Calculations on an isolated Ni⁰–As⁰ atom pair (lowest electronic state found, interaction energy divided by the bare nuclear Coulomb repulsion) with scalar-relativistic r²SCAN (remark: not checked against measurements) yield a screening function at an interatomic distance of 1.2 Å of 0.00306, a screening function at an interatomic distance of 1.3 Å of 0.00195, a screening function at an interatomic distance of 1.4 Å of 0.00118, a screening function at an interatomic distance of 1.5 Å of 0.000635, a screening function at an interatomic distance of 1.6 Å of 0.000257 and a screening function at an interatomic distance of 1.8 Å of -0.000162. Calculations on an O atom (bonded to 1 In and 2 Ga; 2.91 Å from the defect) at interstitial H (charge +1; as a hydroxyl; nearest metals Ga at 2.5 Å, In at 2.7 Å, Ga at 2.8 Å, In at 3.1 Å and Ga at 3.2 Å) in amorphous InGaZnO_x (In/Ga/Zn molar ratio 1/4/1) with HSE06 on r²SCAN geometries (remark: such values missed their lab check; a learned potential made the glass) yield a ¹⁷O quadrupole coupling constant (C_Q) of 3.92 MHz. With RPBE, we obtain for Os lattice-matched in-plane to an Ni(111) substrate (remark: the same calculation in r2SCAN+rVV10 missed its lab check on wetting; the program warned about an electronic state) a wetting energy per atom for monolayer 1 (relative to unstrained bulk metal, negative if wetting is favorable) of 0.85 eV, a change in surface energy on adding the first monolayer, relative to the bulk metal of 2.50 J/m2 and an E_b(1 ML) = (E_slab + N E_atom − E_ML/slab)/N of 6.74 eV. With rev-vdW-DF2, we obtain for the reaction Rh(cod)(Cp)* + H* → Rh(cod)* + CpH* on Rh(211) (cod: 1,5-cyclooctadiene) (remark: this method puts whole depositions too far uphill) an energy of reaction with all species adsorbed separately of -1.32 eV. With HISS, we obtain for an O vacancy with added H near the interface of amorphous Al2O3 on amorphous InGaZn4O7 (0.1 Å into the amorphous Al2O3 from interface 1) (remark: one site in one model; the glass itself may hold the carrier; the passivant doesn't stay bonded at the defect; a nearby site is lower; a lower state of another sort isn't counted; includes a wider rearrangement of the stack; the same calculation in HSE06 missed its lab check) an E_t − E_v (+3/+1), a-InGaZn₄O₇ of 2.58 eV. With rev-vdW-DF2, we obtain for a 5-layer stack of WSe2 in AbA CaC AbA BcB CaC stacking (stacking listed bottom to top, anions in uppercase) (remark: not checked against measurements) a Δz between the facing atomic planes of layers 1 and 2 (bottom layer = 1) of 3.186 angstrom, a Δz between the facing atomic planes of layers 2 and 3 (bottom layer = 1) of 3.186 angstrom, a Δz between the facing atomic planes of layers 3 and 4 (bottom layer = 1) of 3.185 angstrom and a Δz between the facing atomic planes of layers 4 and 5 (bottom layer = 1) of 3.185 angstrom. With PBE0-D3(BJ), we obtain for the gas-phase reaction WF6(CO) → WF6 + CO (remark: a ligand is only loosely held) an initial-state W-C bond length for the ligand that is lost of 4.109 angstrom, a total WMBO to the leaving ligand of 0.00, an atoms-in-molecules (AIM) charge on the leaving ligand in the reactant of 0.01 e and an electronic bond dissociation energy without fragment relaxation of 5 kJ/mol. With optB88-vdW//r²SCAN+rVV10, we obtain for an inhibitor layer of (dimethylamino)trimethylsilane (bound by SiMe3(NMe2) + H* → SiC3H9* + C2H7N) on wz-CoO(0001) with 5.7 bridging OH nm⁻², as a model of the native oxide on cobalt (1.40 nm² supercell) (remark: r2SCAN+rVV10 missed its lab check on layers' densities and losses; this layer may not form; this method nearly closes the oxide's gap) a differential reaction energy per molecule between coverages of 0 and 0.7 nm⁻² of -0.90 eV, a differential reaction energy per molecule between coverages of 0.7 and 1.4 nm⁻² of -0.89 eV, a differential reaction energy per molecule between coverages of 1.4 and 2.1 nm⁻² of -1.12 eV, a differential reaction energy per molecule between coverages of 2.1 and 2.8 nm⁻² of -1.27 eV and a differential reaction energy per molecule between coverages of 2.8 and 3.6 nm⁻² of 1.12 eV. With r²SCAN, we obtain for a Ga atom (bonded to 4 O at 1.79 to 1.92 Å) in amorphous InGaZnO_x (In/Ga/Zn molar ratio 1/3/6) (quenched sample no. 2, free of defects) (remark: such values missed their lab check; a learned potential made the glass) a C_Q(⁷¹Ga) of -21.7 MHz and an asymmetry η_Q of the quadrupole coupling tensor of 0.88. With BEEF-vdW on rescaled rev-vdW-DF2 geometries, we obtain for Co/Si-terminated CoSi(100) with one Co atom 3.0 Å below the surface replaced by Cu (remark: the same calculation in rev-vdW-DF2 missed its lab check on pure metals; the clean slab may be magnetic) a Cu_Co defect formation energy (μ_Cu from solid Cu, μ_Co from ferromagnetic bulk Co) of 1.17 eV. Calculations on an O atom (bonded to 3 In and 1 Ga; 3.16 Å from the defect) at an O vacancy (charge 0; the missing O was bonded to 3 In and 1 Ga; nearest metals In at 1.7 Å, Ga at 1.7 Å, In at 2.6 Å, In at 2.8 Å and In at 3.5 Å) in amorphous InGaZnO_x (In/Ga/Zn molar ratio 3/1/1) with LAK on r²SCAN geometries (remark: such values missed their lab check; a learned potential made the glass) yield a ¹⁷O quadrupole coupling constant (C_Q) of -3.81 MHz. With LAK on r²SCAN geometries, we obtain for an O atom (bonded to 2 In and 1 Zn; 3.55 Å from the defect) at interstitial H (charge -1; as H on metal; nearest metals In at 1.9 Å, In at 2.0 Å, Ga at 2.8 Å, In at 3.0 Å and In at 3.1 Å) in amorphous In-Ga-Zn oxide (In:Ga:Zn = 4:1:1) (remark: such values missed their lab check; a learned potential made the glass; usually not the lowest form at this charge; the sign means little, as η is near 1) a ¹⁷O quadrupole coupling constant (C_Q) of 3.77 MHz. With PBEsol, we obtain for polar orthorhombic (Pca21) HfO₂ with Ba on 3.12% of the cation sites and compensating vacancies on 1.56% of the O sites (biaxially strained (-3%) (001) film, one Hf₃₁BaO₆₃ special quasi-random supercell, monodomain state, direction 1 the long axis and direction 3 the polar axis, with P measured from fluorite) (remark: not checked against measurements; functionals disagree widely) an e33 of -0.56 C/m2. Calculations on one H2O molecule in porous OSG (SiCOH) with CH3/Si = 2/3 (Si₂₇C₁₈O₄₅H₅₄ cell) with r²SCAN+rVV10 (remark: not checked against measurements; the glass is a bond-switching model) yield a median lowest-site insertion energy E_ins (5 cells, free-gas reference, negative = bound) of -0.48 eV and a median of the minimum-energy-site solution energies of 5 cells (ZPVE included, free gas as reference, negative means bound) of -0.40 eV. Calculations on a Ru atom (bonded to 10 C) of intact adsorbed (benzene)(1,3-cyclohexadiene)ruthenium on Ru(0001), with a quarter layer of O in hcp hollows (2×2) (coverage 0.99 per nm²) with r²SCAN ΔSCF on r²SCAN+rVV10 geometries (remark: not checked against measurements; less sure for a transition metal in a compound) yield a core-level Ru 3d5/2 binding-energy shift (relative to Ru bonded to 10 C in gaseous Ru(C6H6)(chd), after adding the adsorbate-free surface's work function) of -0.18 eV, an initial-state part of the Ru 3d5/2 shift (relative to Ru bonded to 10 C in gaseous Ru(C6H6)(chd), after adding the adsorbate-free surface's work function) of 1.52 eV and a final-state (screening) part of the Ru 3d5/2 shift (relative to Ru bonded to 10 C in gaseous Ru(C6H6)(chd), after adding the adsorbate-free surface's work function) of -1.70 eV. With RPBE//rev-vdW-DF2, we obtain for the MoO(OH)* + H* → MoO* + H₂O* step on the (110) surface of Mo (remark: the saddle is only one stage's, and another may be higher; DFT didn't follow the whole path) an activation barrier with respect to the separately adsorbed reactants of 1.79 eV. With PBEsol on rescaled r²SCAN geometries, we obtain for S trapped at a vacancy in Pd (space group Fm-3m) (S next to 8 Pd, including the vacancy's formation, S taken from S2 gas) (remark: not checked against measurements; run without spin, though r2SCAN would give the crystal moments) a solution energy without ZPE correction of -0.86 eV and an impurity solution energy after r2SCAN zero-point correction of -0.85 eV. Calculations on oxygen vacancy (V_O) close to the interface between amorphous ZrO₂ and amorphous Al₂O₃ (0.1 Å into the amorphous Al2O3 from interface 1, total charge +1, reaction: H in the O vacancy → the vacancy + H on a nearby anion) with r²SCAN + harmonic transition-state theory (remark: one path at one site in one model; only H's modes are counted; no tunnelling; not checked against measurements) yield a forward kinetic isotope effect, k_H/k_D, at 125 °C of 1.6 and a forward kinetic isotope effect, k_H/k_D, at 400 °C of 1.5. With transition-state theory on r²SCAN+rVV10, we obtain for the reaction O-[C3H9Si]* + AlMe2(OiPr) → O-AlMe(OiPr)* + [C3H9Si]Me (AlMe2(OiPr) = isopropoxodimethylaluminium) at a full inhibitor layer of (dimethylamino)trimethylsilane (bound by SiMe3(NMe2) + H* → SiC3H9* + C2H7N; 2.7 per nm²), less one molecule per cell, on a-Al₂O₃ (7.2 OH/nm²) (1.11 nm² surface unit cell, gas-phase pressure of 10 Pa) (remark: not checked against measurements; a higher saddle may lie on the way; one patch of a glass that a learned potential made; the slab has a lower form; with estimated vibrations) a log10 of net reaction events per site per second at 150 °C, disregarding competing reactions of -11.2, a log10 of net reaction events per site per second at 250 °C, disregarding competing reactions of -6.5 and a log10 of net reaction events per site per second at 350 °C, disregarding competing reactions of -3.4. With rev-vdW-DF2//r²SCAN+rVV10, we obtain for the reaction HfCl4 → HfCl3* + Cl* (dissociative adsorption) on clean Ir(111) (1.02 nm² surface cell) (remark: not checked against measurements) a reactant adsorption energy (negative if bound) of -1.74 eV and a reaction energy relative to the separated reactants of -1.45 eV. With r²SCAN+rVV10, we obtain for one Rh atom on free-standing intact monolayer h-BN under 6% biaxial tension (remark: this method missed its lab check) a binding energy at the global-minimum site with respect to the free atom, positive if bound of 1.49 eV, a transition-state energy for penetration relative to the free atom of 1.80 eV, an energy relative to bulk Rh at its deepest site of 4.30 eV and an energy change on moving one Rh atom from the bulk to the transition state for crossing the sheet of 7.58 eV. Calculations on the reaction chd* → cyclo[CH2CHCHCHCHCH]* + H* on Si-terminated Mo3Si(110) (chd: 1,3-cyclohexadiene) with rev-vdW-DF2 (remark: not checked against measurements) yield an energy of reaction with all species adsorbed separately of 0.13 eV. Calculations on an In atom (bonded to 5 O; 3.58 Å from the defect) at an O vacancy holding two H (charge 0; as two H on metals; the missing O was bonded to 2 Ga and 1 Zn; nearest metals Zn at 1.8 Å, Ga at 2.0 Å, Ga at 2.2 Å, In at 3.6 Å and Zn at 3.7 Å) in a-InGaZnO₄ model prepared by cooling at 270 K/ps with HSE06 on r²SCAN geometries (remark: such values missed their lab check, which had only other elements; a learned potential made the glass; includes a lasting rearrangement of the glass) yield a QCC C_Q for In-115 of 225 MHz. Calculations on N on the Sb site (N(Sb)) in GaSb (optimal growth conditions for doping, N at -1.03 eV and Sb at -0.03 eV on a chemical-potential scale where the pure elements are 0) with r²SCAN+rVV10 with HSE06 band edges (remark: an unsure finite-size correction; the defect may not keep this charge in a larger cell; not checked against measurements) yield an E_form at the VBM (q = -3) of 5.96 eV.